cubic PbAgSc (space group F-43m, #216)
functional: LDA
atomic volume: 22 Å³ per atom